Simulation summary

(1 1 0) tetragonal AlZn₂Mn₃ surface in P4/mmm, slab thickness = 5.8 Å by PBE -> magnetic moment 1.57 μB per atom
Ni in Fm-3m, (001) surface, 5.3 Å film by PBEsol -> magnetic moment 0.72 μB per atom